Task: estimate the PBE0-D3(BJ) result for the gas-phase reaction WF5 + NH3 → WF4(NH2) + HF (remark: not checked against measurements).
Answer: enthalpy of reaction at 298 K -25.8 kJ/mol and ΔS$_{rxn}$ at 298 K and 1 bar -22 J/(mol K)